DFT results

Calculations on the aqueous oxidation of the Ge-Ge bond of GeH2(GeH3)-GeH3 (a cluster model of germanium) by H2O2 with HF (+3 explicit H2O, [preassociated etchant] = 1 M, one-step oxidation) with ωB97M-V/C-PCM//B3LYP-D4 (remark: this method missed its lab check; the change with temperature is unreliable; B3LYP-D4 and ωB97M-V disagree, so the saddle may be misplaced; probably too high, as this functional overestimates saddles with a long O-O bond; ωB97M-V's barriers for Ge and SiGe are far above those from measured etch rates) yield a log10 of the Eyring rate constant per bond (s⁻¹) at 80 °C and 1 M preassociated etchant of -15.0. Calculations on L21 AlNbNi2 (DFT-r2SCAN optimised crystal structure) with PBEsol + Boltzmann transport with a constant relaxation time (remark: the same calculation in r2SCAN missed its lab check on Hall coefficients for a constant mean free path; the lattice has imaginary phonons at 295 K in one or more functionals) yield an ordinary Hall effect (OHE) coefficient at 295 K (weak field, negative for electrons) of 1.47 ×10⁻¹⁰ m³/C. With LAK on r²SCAN geometries, we obtain for an In atom (bonded to 5 O; 3.91 Å from the defect) at an O vacancy (charge 0; the missing O was bonded to 1 In, 1 Ga and 2 Zn; nearest metals Zn at 1.5 Å, Ga at 1.7 Å, In at 1.9 Å, Zn at 2.6 Å and Zn at 3.6 Å) in amorphous In-Ga-Zn oxide (In:Ga:Zn = 2:1:2) (remark: such values missed their lab check, which had only other elements; a learned potential made the glass) a C_Q (e²qQ/h) of ¹¹⁵In of -236 MHz. With rev-vdW-DF2//r²SCAN+rVV10, we obtain for MoCl5 adsorbed on a full inhibitor layer of (tert-butyl)(dimethylamino)dimethylsilane (bound by SiMe2(tBu)(NMe2) + H* → SiC6H15* + C2H7N; 2.1 per nm²), less one molecule per cell, on amorphous SiO2 film surface with an areal OH density of 4.1/nm² (in-plane cell area 1.45 nm²) (remark: not checked against measurements; one patch of a glass that a learned potential made; the slab has a lower form) an E_ads of the molecule (negative = bound) of -0.60 eV. Calculations on F adlayer on the Mo(111) surface (slab cell with a surface area of 1.2 nm²) with rev-vdW-DF2 (remark: the surface itself rearranges; at best metastable in rev-vdW-DF2; may be far too high, as forms that rebuild the surface were set aside) yield a φ (coverage 21.6 nm⁻²) of 7.27 eV and an average net Bader charge on each adsorbate at 21.6 nm^-2 of -0.62 e. Calculations on a C-for-O substitution complexed with H in an interstitial position in monoclinic zirconia (charge -1, at a 4-fold site of O, C1 symmetry, atom: the defect's C, with 1 H, 4 Zr and 2 O as neighbours) with DFT (r2SCAN) (remark: the structure may be metastable in r2SCAN) yield a highest local vibrational mode (LVM) frequency with only this atom allowed to move of 996 cm⁻¹, an Einstein wavenumber along the intermediate principal axis (all other atoms fixed) of 680 cm⁻¹ and an Einstein-oscillator wavenumber ν̃_E for one atom vibrating along its axis of smallest force constant in an otherwise rigid lattice of 565 cm⁻¹. Calculations on the third transition state for cleavage of the Y–O bond in the Y2O3 cluster model YF2(H2O)-OY(OH)2(H2O) by HF2⁻ in aqueous solution (3 further explicit waters, etchant at 1 mol/L, a path on which the metal first binds the new group; at this point: Y-O breaks) with B3LYP-D4/C-PCM yield a d(Y–O) for the bond to the leaving group of 3.240 angstrom and an imaginary-mode frequency ν_i (magnitude) of 74 cm⁻¹. Calculations on an O atom (bonded to 3 In and 1 Zn; 3.19 Å from the defect) at an O vacancy holding two H (charge 0; as two H on metals; the missing O was bonded to 2 In and 1 Zn; nearest metals Zn at 1.9 Å, In at 2.0 Å, In at 2.1 Å, In at 3.1 Å and In at 3.4 Å) in amorphous In-Zn oxide (In:Zn = 1:1) with HSE06 on r²SCAN geometries (remark: such values missed their lab check; a learned potential made the glass; includes a lasting rearrangement of the glass) yield a ¹⁷O quadrupole coupling C_Q (eQV_zz/h) of 2.42 MHz.